Computed values

HISS predicts that an N dangling bond backed by two Si and one Ga, with the N replaced by Se, near the Si3N4/polar Al0.25Ga0.75N interfaces (1.3 Å into the amorphous Si3N4 from interface 1, the metal face, (0001), of Al0.25Ga0.75N against Si3N4) (remark: one site in one model; not checked against measurements) has a passivation reaction energy (negative if exothermic) exchanging atoms with trigonal Se and N2 molecules (Fermi level at mid-gap of Al0.25Ga0.75N) of 0.16 eV.